Calculations on C28H10F10 (P-1) with HSE yield a calculated direct band gap of 3.23 eV and a calculated band gap in the presence of spin-orbit coupling of 3.20 eV.
With r²SCAN, we obtain for Ga<sub>2</sub>In<sub>6</sub>Ba (P4/mmm) a smallest gallium–gallium separation d<sub>min</sub> of 2.56 angstrom, a nearest-neighbour In–Ga distance of 2.90 angstrom, a smallest indium–indium separation d<sub>min</sub> of 3.31 angstrom and a nearest-neighbour Ba–Ga distance of 3.54 angstrom.
With r²SCAN, we obtain for Gd<sub>2</sub>NaF<sub>7</sub> (R-3m) an avg. Bader charge (Na) of 0.92 e, an avg. Bader charge (Gd) of 2.36 e and an avg. Bader charge (F) of -0.81 e.
Calculations on MoTe<sub>3</sub>SeBr (P-1) with r2SCAN+rVV10 yield a formation energy from the elements of -0.36 eV per atom.
Calculations on AlAuCa (P-62m) with r²SCAN yield an avg. Bader charge (Ca) of 1.38 e, an avg. Bader charge (Au) of -2.30 e and an avg. Bader charge (Al) of 0.92 e.
With r²SCAN, we obtain for AlAg<sub>3</sub>Pd<sub>12</sub> (P4/mmm) an avg. Bader charge (Pd) of -0.19 e, an avg. Bader charge (Ag) of 0.16 e and an avg. Bader charge (Al) of 1.84 e.
Calculations on Pd<sub>2</sub>Ni<sub>3</sub>La (P6/mmm) with r²SCAN yield a density of states at the Fermi energy of 0.71 per eV per atom.
Calculations on Cu2MnCl5 (Cm) with HSE yield a calculated band gap of 0.00 eV.
With r²SCAN, we obtain for MgPd2Al2 (P4/mbm) an avg. Bader charge (Mg) of 1.54 e, an avg. Bader charge (Pd) of -2.35 e and an avg. Bader charge (Al) of 1.58 e.
With r²SCAN, we obtain for Cr<sub>6</sub>V<sub>5</sub>Nb (Immm) a n(Nb 4d) per atom summed over filled states of 4.4, a normalized first moment of the occupied Nb 4d projected density of states about E<sub>F</sub> of -2.28 eV, a n(V 3d) per atom summed over filled states of 3.9, a normalized first moment of the occupied V 3d projected density of states about E<sub>F</sub> of -1.54 eV, a n(Cr 3d) per atom summed over filled states of 5.2 and a normalized first moment of the occupied Cr 3d projected density of states about E<sub>F</sub> of -1.63 eV.
With r²SCAN, we obtain for Zn<sub>3</sub>IrLa (Cmcm) an average QTAIM atomic volume of La of 21.5 Å^3, an average QTAIM atomic volume of Ir of 25.5 Å^3 and an average QTAIM atomic volume of Zn of 16.0 Å^3.
With r²SCAN, we obtain for PtNi<sub>3</sub>Cr (C2/m) a J<sub>s</sub> of 0.41 T and an electron spin polarisation at ε<sub>F</sub> of -46 %.
Calculations on InRh<sub>2</sub>Ca (P4/mmm) with r²SCAN yield a formation energy from the elements of -0.48 eV per atom.
With r²SCAN, we obtain for ZrHf<sub>2</sub>Li<sub>6</sub>N<sub>6</sub> (P-31m) a binding energy per atom relative to free atoms (SOC included) of 5.06 eV per atom.
With HSE, we obtain for NpO<sub>5</sub>C (Imm2) a largest sphere-integrated Np moment magnitude of 0.78 μ_B.
Calculations on Hf3CuO (Cmcm) with r²SCAN yield a mean interband ε″ (800–2500 nm) of 22.
Calculations on AuAsP<sub>2</sub>O<sub>8</sub> (C2/m) with r²SCAN yield an avg. Bader charge (Au) of 0.63 e, an avg. Bader charge (As) of 3.09 e, an avg. Bader charge (P) of 3.90 e and an avg. Bader charge (O) of -1.44 e.
With r2SCAN+rVV10, we obtain for Tl2Hg2PaI6 (C2/m) a conduction-band density-of-states effective mass of 13 m₀, an effective density of states at the conduction band edge at 300 K of 1.2e+21 cm^-3, an energy offset of the next same-spin conduction band of 0.00 eV, a m*<sub>DOS</sub>,h of 18 m₀, an effective density of states in the valence band at 300 K of 1.9e+21 cm^-3 and a ΔE to next VB (same spin) of 0.78 eV.
With r2SCAN+rVV10, we obtain for InYBa<sub>2</sub>Te<sub>5</sub> (Cmc2<sub>1</sub>) a n(Ba 5p) per atom summed over filled states of 6.0, an occupied Ba 5p band centre relative to the VBM of -12.97 eV, a n(Y 4d) per atom summed over filled states of 1.8, a n(In 5s) per atom summed over filled states of 1.1, an occupied In 5s band centre relative to the VBM of -6.00 eV and a n(In 5p) per atom summed over filled states of 1.8.
Calculations on ordered AuGa<sub>0.5</sub>Al<sub>1.5</sub> (P-4m2) with r²SCAN yield a density of states at the Fermi energy of 0.28 per eV per atom.
Calculations on SnAu<sub>4</sub>Ba (Cmcm) with r²SCAN yield a n(Sn 5p) per atom summed over filled states of 3.0 and a normalized first moment of the occupied Sn 5p projected density of states about E<sub>F</sub> of -3.69 eV.
Calculations on Mo<sub>3</sub>CsI<sub>3</sub>Cl<sub>4</sub> (P-31c) with r2SCAN+U+rVV10 yield an energy above the ground-state hull of 280 meV per atom, a mass per unit volume of 4.29 g/cm3 and a formation energy with SOC of -0.824 eV per atom.
Calculations on Bi<sub>2</sub>AuK<sub>2</sub>Rb<sub>3</sub> (R-3m) with r2SCAN+rVV10 yield an energy spacing of the two uppermost valence bands of 0.00 eV.
Calculations on Cs4Y2O4(O2) (C2/m) with r2SCAN shifted to the HSE06 gap yield a zero-frequency electronic refractive index of 1.84, a high-frequency dielectric constant ε<sub>∞</sub> of 3.37, a 589 nm refractive index of 1.87, a birefringence Δn at long wavelengths of 0.070, a birefringence value (Δn) at λ = 589 nm of 0.077 and a V<sub>d</sub> of 33.
With r2SCAN+rVV10, we obtain for ScTlRb<sub>2</sub>Br<sub>6</sub> (R-3) a formation energy from the elements of -1.78 eV per atom.
Calculations on HfZn22 (Fd-3m) with r²SCAN yield a total DOS at the Fermi energy calculated with SOC of 0.15 per eV per atom and a binding energy per atom relative to free atoms (SOC included) of 1.73 eV per atom.
With r²SCAN, we obtain for Pt<sub>15</sub>Mn<sub>4</sub>Zr (P4/mmm) an average QTAIM atomic volume of Zr of 11.2 Å^3, an average QTAIM atomic volume of Mn of 9.7 Å^3 and an average QTAIM atomic volume of Pt of 17.0 Å^3.
Calculations on Zn<sub>2</sub>Mg<sub>2</sub>Ba (I4/mmm) with r²SCAN yield a smallest zinc–zinc separation d<sub>min</sub> of 2.73 angstrom, a nearest-neighbour Mg–Zn distance of 2.89 angstrom and a nearest-neighbour Ba–Zn distance of 3.49 angstrom.
Calculations on HfPtGa (P-62m) with r²SCAN yield an atomic volume of 17.3 Å^3/atom.
Calculations on IrRu<sub>3</sub>Y<sub>2</sub>Ge<sub>4</sub> (P-4m2) with r²SCAN yield a n(Y 4d) per atom summed over filled states of 1.9, a normalized first moment of the occupied Y 4d projected density of states about E<sub>F</sub> of -2.71 eV, a n(Ru 4d) per atom summed over filled states of 7.5, a normalized first moment of the occupied Ru 4d projected density of states about E<sub>F</sub> of -2.32 eV, a n(Ir 5d) per atom summed over filled states of 8.1 and a normalized first moment of the occupied Ir 5d projected density of states about E<sub>F</sub> of -3.23 eV.
With r2SCAN+rVV10, we obtain for Na2PuZr2Se6 (C2/m) an avg. Bader charge (Na) of 0.86 e, an avg. Bader charge (Pu) of 1.62 e, an avg. Bader charge (Zr) of 1.98 e and an avg. Bader charge (Se) of -1.22 e.
With r²SCAN, we obtain for Sc6MgIn (P4/mmm) a main component V<sub>zz</sub> of the EFG tensor at Mg of -0.41 ×10²¹ V/m², a η<sub>Q</sub>(Mg) of 0.00, a Mg quadrupolar coupling constant C<sub>Q</sub> (absolute value) of 2.00 MHz, a highest Mg NQR frequency of 0.599 MHz, a main component V<sub>zz</sub> of the EFG tensor at In of 1.39 ×10²¹ V/m² and a η<sub>Q</sub>(In) of 0.00.